Simulation summary

gas-phase protolysis Pt(acac)2 + N2H4 → Pt(NH2NH)(acac) + Hacac, Hacac: acetylacetone (enol), acac: acetylacetonate by PBE0-D3(BJ)//ωB97X-D3(BJ) (remark: the same calculation in ωB97M-V missed its lab check on transition metals' reaction enthalpies) → enthalpy change from reactants to products at 298 K 63.0 kJ mol⁻¹
gas-phase reaction GaMe2(StBu) → GaMe2(SH) + Me2C=CH2 by CCSD(T)//PBE0-D3(BJ) (remark: not checked against measurements) → reaction enthalpy change, ΔH_rxn (298 K) 67.7 kJ mol⁻¹